First-principles data

NbMoS2Se2 [P3m1] (-0.8% biaxial strain in the (0001) plane) was studied in PBE+D3(BJ), where its strain normal to the (0001) plane equals 0.259 %.
Within DFT-PBE, ordered Zr0.5Ti0.5N [P4/mmm, tetragonal] is found to have a density of states within about 0.2 eV of the Fermi level of 0.433 states/eV per atom and a mean Fermi velocity of 7.034 10⁵ m/s.
Within DFT (r2SCAN), TiTa2Nb2Ru5 [P4/mmm, tetragonal] (external pressure of 7.5 GPa) is found to have a lattice constant a of 3.036 Å, a lattice constant c of 16.40 Å, a density of 12.09 g/cm³, a mean distance to the nearest neighbour of 2.668 Å, a shortest distance from Ta to its first shell of neighbours of 2.651 Å and a longest distance from Ta to its first shell of neighbours of 3.347 Å.
Within DFT (r2SCAN), ordered In0.5Ga0.5Sb0.5As0.5 [Cm, monoclinic] is found to have a density of 5.501 g/cm³, a mean distance to the nearest neighbour of 2.577 Å, a lattice constant a of 14.40 Å, a lattice constant b of 4.321 Å, a lattice constant c of 12.29 Å and a β of the conventional cell of 115.4 °.